Calculated properties

reaction Ru(Me-amd)2(CO)2* → Ru(Me-amd)2(CO)* + CO* on Ru(0001) precovered with 23.9 B per nm², 1.59 nm² cell, Me-amd: N,N'-dimethylacetamidinate | RPBE//rev-vdW-DF2 (remark: the barrier may be too high, as the path starts above the reactants' lowest state; the surface itself rearranges; the search may have missed a lower arrangement of the layer) | energy of the activated complex relative to the reactant in the gas phase 3.09 eV
Sn at the coincidence interface of Cu(001) with TiN(001), one solute atom per 0.83 nm², matched at 13:9 surface cells, rotated by 33.7°, TiN strained by 1.5% and 1.5% | RPBE (remark: the same calculation in r2SCAN missed its lab check; an idealized interface, with no sites tried inside the TiN) | Rice-Wang embrittlement energy per solute atom, signed negative for embrittlers and positive for cohesion enhancers, solute ending up on the Cu fracture surface -0.56 eV
P atom replacing Si at the coincident-lattice interface between tetragonal WSi2(110) and the Si-terminated (111) face of 3C-SiC, 0.71 nm² of interface per solute atom, surface cell ratio 4:9, relative rotation 0.2°, residual SiC strain -1.7% / -2.5% | RPBE (remark: the same calculation in r2SCAN missed its lab check; an idealized interface, with no sites tried inside the SiC; includes a transfer of charge that parted faces wouldn't have) | Rice-Wang ΔW_sep per solute, solute retained on the cleaved SiC surface (< 0 embrittling) -0.71 eV
AlH(CH3)2 adsorbed on Al/Ni-terminated NiAl(110) precovered with 2.4 dmap per nm², 1.64 nm² cell, dmap: 1-dimethylamino-2-propoxide | rev-vdW-DF2 (remark: this method missed its lab check on clean surfaces; the layer rearranges into a higher form than its reference, and a lower one may exist; an adsorbed state may be short-lived; the layer has a lower arrangement that the search missed; the clean surface's cell may differ in width; it binds differently on the clean surface) | ΔΔE_ads vs. clean surface (positive = weaker binding) 0.11 eV
alpha-Al2O3 (R-3c, no. 167), carbon–gallium complex (C_Al–Ga_Al), C1 geometry, q = +3 | HSE06 at r²SCAN's lattice | average C–O bond length over 3 bonds to the defect C 1.291 Å
diffusion of Ru along the Cu(111)–Ti(0001) coincidence boundary, 4:3 surface unit cells, twist angle 30°, in-plane strain in Ti of -0.6% and -0.6% | RPBE (remark: the same calculation in r2SCAN missed its lab check; an idealized interface; metastable, as the host can rebuild around the defect) | activation energy Q for diffusion parallel to [-101], incl. any defect formation 1.42 eV | activation energy Q for diffusion parallel to [1-21], incl. any defect formation 1.42 eV
indium zinc oxide (amorphous, 5 In per 1 Zn), In atom (bonded to 6 O at 2.04 to 2.41 Å), pristine, quenched model 7 | r²SCAN with semicore states (remark: such values missed their lab check, which had only other elements; a learned potential made the glass) | ¹¹⁵In NQCC (C_Q) -294 MHz
gallium zinc oxide (amorphous, 5 Ga per 1 Zn), Ga atom (bonded to 4 O; 2.43 Å from the defect) at interstitial H (charge -1; as a hydroxyl; nearest metals Ga at 2.4 Å, Ga at 2.5 Å, Ga at 2.8 Å, Ga at 3.0 Å and Ga at 3.2 Å) | DFT-r2SCAN (remark: such values missed their lab check; a learned potential made the glass; metals trap two of the electrons; includes a lasting rearrangement of the glass) | ⁷¹Ga quadrupolar coupling constant C_Q 18.3 MHz | EFG asymmetry parameter η 0.39
individual Zr atom on the (110) surface of Rh | transition-state theory on RPBE with PBEsol's prefactor (remark: the same calculation in r2SCAN+rVV10 missed its lab check on barriers; the adatom is metastable, as it's lower once it enters or rearranges the surface) | rate constant k_hop(25 °C) per path, easiest direction 8e+08 s⁻¹ | rate constant k_hop(100 °C) per path, easiest direction 3.6e+09 s⁻¹ | rate constant k_hop(250 °C) per path, easiest direction 2e+10 s⁻¹ | rate constant k_hop(400 °C) per path, easiest direction 5.1e+10 s⁻¹
alpha-GaN, boron–manganese complex (B_Ga–Mn_Ga), charge +1, C1 symmetry, local vibrational mode: the highest of 10 | HSE06 at r²SCAN's lattice (remark: may lie within the host's longitudinal optical band) | wave number within the harmonic approximation 780 cm⁻¹
NH2/NH-terminated β-Si3N4(0001) (6.0 NH2 nm⁻², 6.0 NH nm⁻²), band of the Si-N stretch of NH bonded to Hf and Si (one mode per cell) at the reacting site before the step N-Hf(NH2)(NEtMe)2* + NH3 → N-Hf(NH2)2(NEtMe)* + HNEtMe (earlier: Hf(NEtMe)4 binds at N-H and loses NEtMe as HNEtMe, then NH3 replaces the grafted group's NEtMe with NH2, releasing HNEtMe), simulation cell of 1.5 nm² | DFT-PBEsol | mean length of the bonds involved in the stretch 1.713 Å
beta-Ga2O3 (C2/m), Li on Ga's site next to S on O's site, in its lowest form at each charge | DFT-HSE06 (remark: not checked against measurements) | charge-state transition level (0/2-) referenced to the VBM 2.54 eV | pressure coefficient of ε(0/-2) − E_V 8 meV/GPa | pressure coefficient of the energy separation from the (0/-2) level up to the CBM 38 meV/GPa
InGaZnO4 (amorphous, OH coverage 6.9 nm⁻²), reaction O-H* + SiHCl3 → O-SiHCl2* + HCl (first ligand exchange), simulation cell of area 1.16 nm² | transition-state theory on rev-vdW-DF2//r²SCAN+rVV10 (remark: r2SCAN+rVV10 missed its lab check on barriers; a higher saddle may lie on the way; one patch of a glass that a learned potential made) | log10(r/s⁻¹) per free site from the gas at 1 Torr and 200 °C 3.0 | log10(r/s⁻¹) per free site from the gas at 1 Torr and 300 °C 2.7 | log10(r/s⁻¹) per free site from the gas at 1 Torr and 400 °C 2.4
2H-AlN, carbon–lithium complex (C_N–Li_Al), charge -2, spin 1/2, about C3v symmetry, nucleus: N with 4 Al at 1.87 to 1.94 Å, 2.95 Å from the atom with the most spin, mean of 3 alike | r²SCAN on HSE06 geometries (remark: in a test radical the isotropic part was over 25% off the all-electron value) | isotropic part of the nitrogen-14 hyperfine tensor 9.01 MHz | ¹⁴N anisotropic hyperfine constant b (A∥ = a + 2b) 1.97 MHz
adsorbate-free W(100), one impact of a neutral 25 eV He atom, perpendicular impact on a slab at 0 K, lateral offsets of 1.86 and 1.99 Å from two uppermost W atoms, depth positive below the highest host atom and negative above | r²SCAN molecular dynamics (remark: one trajectory, not a mean) | E_kin of the projectile at 0.4 fs 24.93 eV | E_kin of the projectile at 2.3 fs 24.77 eV | E_kin of the projectile at 4.1 fs 24.40 eV | E_kin of the projectile at 6 fs 23.60 eV | E_kin of the projectile at 8 fs 22.00 eV | E_kin of the projectile at 10 fs 19.35 eV
hexagonal molybdenum silicide (MoSi2) (P6222, no. 180), C40-type structure, tensile axis [2-1-10], uniaxial stress state | DFT-r2SCAN (remark: treated as a metal, though r2SCAN gives it a small gap) | lateral strain in the [0001] direction at 15% elongation -3.8 % | lateral strain in the [0001] direction at 17.5% elongation -4.5 % | lateral strain in the [0001] direction at 20% elongation -5.3 % | lateral strain in the [0001] direction at 22.5% elongation -6.2 %